At the r2SCAN+rVV10 level, orthorhombic ScInS2Cl2 in Pmm2, no. 25 shows a theoretical minimum direct band gap of 2.12 eV.
At the r2SCAN level, orthorhombic palladium fluoride PdF4 in Fdd2, no. 43 shows a density ρ of 4.84 g/cm^3, a decomposition energy (negative if stable) of -104 meV per atom and a cohesive energy per atom of 2.89 eV per atom.
At the G0W0 with spin-orbit coupling level, La2O2Te in I4/mmm shows a theoretical VBM–CBM gap of 3.17 eV.
At the optB86b-vdW level, orthorhombic Cd(OH)F in Pmn21, no. 31 shows an atomic volume of 11.6 Å3/atom.
According to r2SCAN, PtGe2 in Fm-3m has a ΔH_f of -0.27 eV per atom.
According to r2SCAN+rVV10, orthorhombic cesium copper chloride CsCu2Cl3 in Cmcm, no. 63 has a density ρ of 4.12 g/cm^3, a decomposition energy (negative if stable) of 32 meV per atom and a cohesive energy per atom of 3.37 eV per atom.
At the r2SCAN+rVV10 with independent particles and r2SCAN+rVV10's gap, at long wavelengths level, rhombohedral cesium scandium selenide CsScSe2 in R-3m, no. 166 (gap: own, wavelength: 589, thickness: 500) shows a long-wavelength refractive index (IPA) of 2.54 and an independent-particle birefringence Δn in the long-wavelength limit of 0.134.
According to r2SCAN's bands fitted to HSE06's (with spin-orbit coupling), LuCuTe2 in P3m1 (temperature: 600, bands: hse06, carriers: electrons, doping: 20) has an E_CBM − E_VBM of the bands used (HSE06+SOC) of 0.95 eV.
According to r2SCAN+rVV10, tetragonal sodium cadmium arsenide NaCdAs in P4/nmm, no. 129 has a ΔH_f of -0.47 eV per atom.
At the r2SCAN+rVV10 level, rhombohedral cadmium nickel bromide CdNiBr4 in R-3m, no. 166 shows a splitting between the top two valence bands at the VBM of 0.00 eV, a smallest splitting between the lowest and next conduction bands near the conduction band minimum of 0.11 eV and a minimum VB1–VB2 splitting over states near the VBM of 0.00 eV.
At the r2SCAN+rVV10 level, NaLi2AlF6 in R-3 shows a magnetic moment of 0.00 μB/atom.
According to r2SCAN+rVV10, cubic cesium thallium bismuth fluoride Cs2TlBiF6 in Fm-3m, no. 225 has a magnetic moment of 0.00 μB/atom.
At the r2SCAN level, orthorhombic barium zinc fluoride BaZnF4 in Cmc21, no. 36 shows a density ρ of 5.21 g/cm^3 and a cohesive energy per atom of 4.58 eV per atom.
According to r2SCAN, orthorhombic potassium silver chloride KAgCl2 in Pmn21, no. 31 has a ΔH_f of -1.41 eV per atom.
According to r2SCAN, from the optical spectrum, rhombohedral K4HCl2 in R-3m, no. 166 has an intraband plasma frequency of 1.87 eV.
According to r2SCAN, Li8Ca3MgF16 in Pmm2 has a magnetic moment of 0.00 μB/atom.
According to r2SCAN+rVV10, monoclinic Sb3AsO6 in P21, no. 4 has a density ρ of 5.49 g/cm^3, a decomposition energy (negative if stable) of 21 meV per atom and a cohesive energy per atom of 4.25 eV per atom.
At the HSE06 level, orthorhombic Li(NH3)I in Cmc21, no. 36 shows a theoretical minimum direct band gap of 5.09 eV.
At the r2SCAN, from the elastic constants level, orthorhombic potassium uranium oxide K2UO4 in Pbam, no. 55 shows a compressional wave speed in the polycrystal of 4.26 km/s, a v_t (polycrystal) of 2.35 km/s and a Debye temperature θ_D calculated from elastic constants of 286 K.
According to r2SCAN+rVV10, averaged at 300 K, monoclinic TlSbS2 in C2/c, no. 15 has a direction-averaged hole mass of 0.58 m₀.
At the r2SCAN, from the Fermi surface level, tetragonal intermetallic Sc2Zr5Cd9 in P4/mmm, no. 123 shows an average plasma frequency ω_p of 2.24 eV.
At the r2SCAN+rVV10 level, nitratine (NaNO3) shows a density ρ of 2.38 g/cm^3, a decomposition energy (negative if stable) of -255 meV per atom and a cohesive energy per atom of 3.94 eV per atom. Experiment gives NaNO3 (R-3c) a density of 2.261 g/cm³ (soda-niter) and a cohesive energy of 1795.4 kJ/mol (enthalpy of atomisation at 298.15 K).
According to an independent-particle absorption spectrum (r2SCAN, shifted to HSE06's gap), ReO3-type MoO3 in Pm-3m, no. 221 (gap: HSE06, wavelength: 589, thickness: 500) has a theoretical absorption onset relative to the band gap of 1.10 eV, a spread in the absorption edge across light polarizations of 0.00 eV, an α(589 nm) of 35.51 per μm, a theoretical maximum solar cell efficiency for a film 500 nm thick of 7.6 %, a 589 nm refractive index of 4.40 and a Δn at 589 nm of 0.000. Experimentally, MoO3 (Pnma) has a refractive index of 2.3.
At the r2SCAN level, orthorhombic gallium aluminum nitride GaAlN2 in Pmn21, no. 31 shows an electron band mass of 0.26 m₀.